compound  system  theory  remark  length of the reacting H–C bond in the transition-state structure [Å]  length of the reacting Ru–O bond in the transition-state structure [Å]  length of the reacting O–H bond in the transition-state structure [Å]  reacting Ru-C distance at the transition state, shortest of 5 [Å]  longest of the 5 reacting Ru–C distances at the transition state [Å]
a-SiO₂ slab with 4.1 surface OH per nm²  reaction O-H* + Ru(EtCp)2 → O-Ru(EtCp)* + EtCpH (Ru(EtCp)2 = bis(ethylcyclopentadienyl)ruthenium) at a full inhibitor layer of CF3COOH (bound by CF3COOH + OH* → C2O2F3* + H2O; 3.4 per nm²), less one molecule per cell,, 1.45 nm² surface unit cell  r2SCAN+rVV10  an unconfirmed saddle; one patch of a glass that a learned potential made; the slab has a lower form  1.31  2.30  1.26  2.18  2.89